Simulation summary

MnAl3Ge (Cmcm) was studied in r²SCAN, where its magnetization M equals 0.00 μB/atom.